Computed values

Q: What does rev-vdW-DF2 give for one Sn atom filling a monovacancy 4.4 Å beneath the Mo(110) surface?
A: The height of Sn above the clean surface's top atoms is -4.37 Å, the displacement of Sn from the lattice site is 0.00 Å, the distance from Sn to the nearest Mo is 2.80 Å, the Bader charge of Sn is -0.14 e and the largest displacement of a host atom is 0.09 Å.